Ca₃Pt₂Zn₄ [C2/m, #12] by r²SCAN (remark: metallic, and in good metals electrons carry most of the heat) -> K/G 2.85, speed of sound (longitudinal) 3.35 km/s, shear wave velocity 1.63 km/s, mean sound speed 1.84 km/s, ΘD 199 K, κL,min 0.49 W m⁻¹ K⁻¹
VO2 [C2/m] by r2SCAN+U -> K/G 2.46, speed of sound (longitudinal) 7.82 km/s, shear wave velocity 4.02 km/s, mean sound speed 4.50 km/s, ΘD 601 K, κL,min 1.8 W m⁻¹ K⁻¹ [expt.: VO2 (semiconducting (low-temperature), P21/c): Debye temperature = 750 K (150 to 300 K, calorimetric, heat capacity)]
La5IrS4 [I4/mmm] by r2SCAN+rVV10 (remark: metallic, and in good metals electrons carry most of the heat) -> K/G 2.06, speed of sound (longitudinal) 4.56 km/s, shear wave velocity 2.48 km/s, mean sound speed 2.76 km/s, ΘD 279 K, κL,min 0.61 W m⁻¹ K⁻¹
ScCu₆Zn₆ [Immm, #71] by r²SCAN (remark: metallic, and in good metals electrons carry most of the heat) -> K/G 2.78, speed of sound (longitudinal) 4.82 km/s, shear wave velocity 2.38 km/s, mean sound speed 2.67 km/s, ΘD 334 K, κL,min 0.94 W m⁻¹ K⁻¹
SrTe₂ [I4/mcm, #140] by r2SCAN+rVV10 -> K/G 1.63, speed of sound (longitudinal) 3.49 km/s, shear wave velocity 2.03 km/s, mean sound speed 2.25 km/s, ΘD 206 K, κL,min 0.40 W m⁻¹ K⁻¹
ZrPd3In2 [P4/mmm] by r²SCAN (remark: metallic, and in good metals electrons carry most of the heat) -> K/G 3.19, speed of sound (longitudinal) 4.33 km/s, shear wave velocity 2.03 km/s, mean sound speed 2.29 km/s, ΘD 260 K, κL,min 0.68 W m⁻¹ K⁻¹
Mg₆MnSe₈ [Fm-3m, #225] by r²SCAN -> K/G 1.51, speed of sound (longitudinal) 5.04 km/s, shear wave velocity 2.99 km/s, mean sound speed 3.31 km/s, ΘD 355 K, κL,min 0.80 W m⁻¹ K⁻¹
TlMo₃Se₃ [P6₃/m, #176] by r²SCAN (remark: metallic, and in good metals electrons carry most of the heat) -> K/G 1.98, speed of sound (longitudinal) 3.02 km/s, shear wave velocity 1.66 km/s, mean sound speed 1.85 km/s, ΘD 193 K, κL,min 0.43 W m⁻¹ K⁻¹
RbMoCl₆ [Cm, #8] by r2SCAN+U+rVV10 -> K/G 2.41, speed of sound (longitudinal) 2.70 km/s, shear wave velocity 1.40 km/s, mean sound speed 1.56 km/s, ΘD 151 K, κL,min 0.32 W m⁻¹ K⁻¹
Ag₃CrF₆ [R-3c, #167] by r2SCAN+U -> K/G 5.63, speed of sound (longitudinal) 2.93 km/s, shear wave velocity 1.11 km/s, mean sound speed 1.26 km/s, ΘD 154 K, κL,min 0.48 W m⁻¹ K⁻¹
La4BiAs2 [Cmcm] by r2SCAN+rVV10 (remark: metallic, and in good metals electrons carry most of the heat) -> K/G 2.23, speed of sound (longitudinal) 3.73 km/s, shear wave velocity 1.97 km/s, mean sound speed 2.21 km/s, ΘD 205 K, κL,min 0.42 W m⁻¹ K⁻¹
HoHSe [P-6m2, #187] by r²SCAN -> K/G 1.29, speed of sound (longitudinal) 4.73 km/s, shear wave velocity 2.92 km/s, mean sound speed 3.22 km/s, ΘD 378 K, κL,min 0.92 W m⁻¹ K⁻¹
In₃GaN₄ [Cm, #8] by r²SCAN -> K/G 2.30, speed of sound (longitudinal) 5.92 km/s, shear wave velocity 3.11 km/s, mean sound speed 3.48 km/s, ΘD 425 K, κL,min 1.1 W m⁻¹ K⁻¹
TaNbSi2Sb2 [P4mm] by r²SCAN (remark: metallic, and in good metals electrons carry most of the heat) -> K/G 1.37, speed of sound (longitudinal) 5.73 km/s, shear wave velocity 3.48 km/s, mean sound speed 3.85 km/s, ΘD 435 K, κL,min 1.0 W m⁻¹ K⁻¹
CeRuAsO [P4/nmm, #129] by r²SCAN (remark: metallic, and in good metals electrons carry most of the heat) -> K/G 1.71, speed of sound (longitudinal) 4.58 km/s, shear wave velocity 2.63 km/s, mean sound speed 2.92 km/s, ΘD 337 K, κL,min 0.82 W m⁻¹ K⁻¹
Ti₃IrS₈ [R-3m, #166] by r2SCAN+rVV10 (remark: metallic, and in good metals electrons carry most of the heat) -> K/G 2.05, speed of sound (longitudinal) 3.90 km/s, shear wave velocity 2.12 km/s, mean sound speed 2.37 km/s, ΘD 262 K, κL,min 0.63 W m⁻¹ K⁻¹